DFT results

When the Ca-C pair (Ca_{Al}–C_{Al}) in alpha-aluminium oxide (R-3c, No. 167) (charge 0, C1 symmetry, atom: the defect's C, with 3 O as neighbours) is calculated with DFT (r2SCAN), the maximum eigenvalue of the atom's 3×3 on-site Hessian block (all other atoms frozen) is 82.9 eV/Å², the on-site force constant along the intermediate principal axis (all other atoms fixed) is 61.5 eV/Å² and the on-site force constant along the softest direction (all other atoms fixed) is 21.9 eV/Å².